Calculated properties

Within DFT-r2SCAN, an O atom (of a hydroxyl; neighbours Zn at 2.00 Å (which has 3 O), Zn at 2.04 Å (5 O); H at 0.968 Å; 0.97 Å from the defect) at interstitial H (charge -1; as a hydroxyl; nearest metals Zn at 2.5 Å, Zn at 2.5 Å, Zn at 3.2 Å, Ga at 3.6 Å and In at 3.6 Å) in amorphous InGaZnO4 of low density (4.75 g/cm³) (remark: such values missed their lab check; a learned potential made the glass; metals trap two of the electrons, and in HSE06 such forms are almost never as stable as charge +1) is found to have a ¹⁷O QCC (C_Q) of -6.89 MHz and an EFG tensor asymmetry of 0.35.